Q: What does HSE06 give for LaLuGa2O6 in I-42m, No. 121?
A: The theoretical bandgap is 5.35 eV.

Q: What does WC give for ordered W0.5Mo0.5 in R-3m, No. 166 (on the lattice of NbMo)?
A: The N(E) within ~0.2 eV of EF is 0.769 states/eV per atom.